Simulation summary

CuAl (space group R-3m, no. 166) / r2SCAN / DOS near EF (about ±0.2 eV) 0.328 states/eV per atom / average band velocity magnitude at EF 8.913 10⁵ m/s / Hill shear modulus 49.66 GPa / VRH Young's modulus 131.4 GPa / second-order elastic constant C11 173.9 GPa / second-order elastic constant C12 109.1 GPa [lab value: CuAl (body-centred orthorhombic): Young's modulus 138 GPa]
Zr6FeTe2 (space group P-62m, no. 189), (0001) biaxial strain, ε∥ = +3%, ε⊥ = 0 / PBEsol / DOS near EF (about ±0.2 eV) 0.778 states/eV per atom